Simulation summary

- BeCdSeTe [I212121]: r2SCAN crystal density 5.414 g/cm3, mean NN distance 2.426 Å, a-axis lattice constant 5.934 Å, b 6.001 Å, c 11.30 Å, average distance from the Be site to its 4 nearest neighbors 2.363 Å
- Cu2ZnSnS2Se2 [C2]: r2SCAN crystal density 5.175 g/cm3, mean NN distance 2.348 Å, a-axis lattice constant 12.44 Å, b 5.536 Å, c 5.551 Å, conventional unit cell angle β 116.4 deg
- Al2SeSCl2 [Pm]: HSE06+D3 crystal density 2.579 g/cm3, mean NN distance 2.171 Å, average distance from S to its 3 nearest neighbors 2.309 Å, average distance from Se to its 3 nearest neighbors 2.421 Å
- Li2CaOTe [P4/mmm]: HSE06 crystal density 3.767 g/cm3, mean NN distance 2.382 Å, a-axis lattice constant 4.359 Å, c 4.584 Å, average distance from the Te site to its 12 nearest neighbors 3.136 Å
- Li2Au2SnPbO4 [C2]: PBEsol crystal density 8.615 g/cm3, mean NN distance 1.969 Å, a-axis lattice constant 8.379 Å, b 8.073 Å, c 6.086 Å, conventional unit cell angle β 131.7 deg
- VInO2 [R-3m]: r2SCAN (remark: doubtful: the cells may be in different spin or electronic states, so their differences needn't come from the stated change) crystal density 6.330 g/cm3, a-axis lattice constant 2.990 Å, c 20.10 Å
- Cs2PbGeBr6 [R-3], at 3 GPa: r2SCAN crystal density 5.024 g/cm3, mean NN distance 2.892 Å, average distance from the Cs site to its 6 nearest neighbors 3.723 Å
- Mo2GaC [C2/m]: r2SCAN crystal density 8.434 g/cm3, mean NN distance 2.243 Å, a-axis lattice constant 5.204 Å, b 3.045 Å, c 6.921 Å, conventional unit cell angle β 100.8 deg [experiment: Mo2GaC (P63/mmc): density 8.79 g/cm³ (theoretical density from lattice parameters)]
- BaSnS3 [R-3c]: HSE06 crystal density 4.657 g/cm3, mean NN distance 2.667 Å, a-axis lattice constant 7.236 Å, c 16.62 Å, average distance from the Sn site to its 6 nearest neighbors 2.561 Å [experiment: BaSnS3 (monoclinic): density 4.14 g/cm³ (experimental)]
- Ba3Se2Te [P-3m1]: PBEsol crystal density 5.184 g/cm3, mean NN distance 3.317 Å, a-axis lattice constant 4.717 Å, c 11.60 Å, average distance from the Ba site to its 6 nearest neighbors 3.341 Å
- CsNO2 (caesium nitrite) [Cm]: r2SCAN crystal density 3.100 g/cm3, mean NN distance 1.716 Å, b 5.847 Å, c 4.902 Å, conventional unit cell angle β 117.4 deg, average distance from the Cs site to its 7 nearest neighbors 3.167 Å [experiment: CsNO2 (cubic, Pm-3m): density 3.5 g/cm³]
- Ni5Al3 [Im-3m]: r2SCAN crystal density 6.849 g/cm3, mean NN distance 2.452 Å, a-axis lattice constant 5.662 Å, average distance from the Ni site to its 8 nearest neighbors 2.452 Å [experiment: Ni5Al3 (Cmmm): density 6.7 g/cm³]
- PbCd4TeSe4 [Cm]: r2SCAN crystal density 5.731 g/cm3, mean NN distance 2.697 Å, b 4.448 Å, c 6.395 Å, conventional unit cell angle β 102.6 deg, average distance from Te to its 4 nearest neighbors 2.831 Å
- CdInSbSe [R3m]: r2SCAN crystal density 5.519 g/cm3, mean NN distance 2.712 Å, a-axis lattice constant 4.517 Å, c 21.87 Å, average distance from the Sb site to its 4 nearest neighbors 2.786 Å
- SrO [P63mc]: r2SCAN crystal density 3.962 g/cm3, mean NN distance 2.410 Å, a-axis lattice constant 4.002 Å, c 12.52 Å, average distance from the Sr site to its first coordination shell 2.575 Å [experiment: SrO (cubic, Fm-3m): density 5.1 g/cm³ (298 K)]
- Pb3SiO6 [R-3]: r2SCAN crystal density 9.918 g/cm3, mean NN distance 2.008 Å, a-axis lattice constant 5.687 Å, c 13.37 Å, average distance from the Si site to its 6 nearest neighbors 1.819 Å